Na₂Tm₂US₆ (C2/m, no. 12)
functional: HSE06
remark: 4f levels left out
calculated lowest direct bandgap: 2.86 eV